Simulation summary

Q: What does rev-vdW-DF2 give for cyclo[C(CH₂CH₃)(SiCl)CHCHCHCH]* + * → cyclo[C(CH₂CH₃)(Si)CHCHCHCH]* + Cl* on NiSi(111) (Ni/Si-terminated) (remark: the surface itself rearranges; the barrier may be too low, as DFT didn't follow the whole path)?
A: The transition-state Si–Cl bond length for the bond being broken is 2.63 Å, the magnitude of the imaginary vibrational wavenumber at the saddle point, slab kept rigid is 32 1/cm, the net atomic Bader charges summed over the adsorbate in the transition state is -1.28 e and the ZPE correction to Ea,fwd is -0.03 eV.

Q: What does rev-vdW-DF2 give for loss of one Cl atom from adsorbed SiH₃Cl to the surface, forming SiH₃* and Cl*, on Si-terminated CoSi₂(111)?
A: The transition-state Si–Cl bond length for the bond being broken is 2.31 Å, the magnitude of the imaginary vibrational wavenumber at the saddle point, slab kept rigid is 206 1/cm, the net atomic Bader charges summed over the adsorbate in the transition state is -0.19 e and the ZPE correction to Ea,fwd is -0.03 eV.

Q: What does rev-vdW-DF2 give for the elementary step SiCl* + H* → HCl* + Si* on Mo₅Si₃(110) with Si termination?
A: The transition-state Si–Cl bond length for the bond being broken is 2.66 Å, the Cl-H separation at the saddle point for the nascent bond is 1.50 Å, the magnitude of the imaginary vibrational wavenumber at the saddle point, slab kept rigid is 423 1/cm, the net atomic Bader charges summed over the adsorbate in the transition state is -0.12 e and the ZPE correction to Ea,fwd is -0.12 eV.

Task: estimate the rev-vdW-DF2 result for dissociation of Cl from adsorbed SiCl₂OC(CH₃)(CHC(CH₃)(O)), leaving SiClOC(CH₃)(CHC(CH₃)(O))* with Cl* also adsorbed, on the Co/Si-terminated (100) facet of CoSi.
Answer: transition-state Si–Cl bond length for the bond being broken 2.51 Å, magnitude of the imaginary vibrational wavenumber at the saddle point, slab kept rigid 39 1/cm, net atomic Bader charges summed over the adsorbate in the transition state -1.00 e and ZPE correction to Ea,fwd -0.01 eV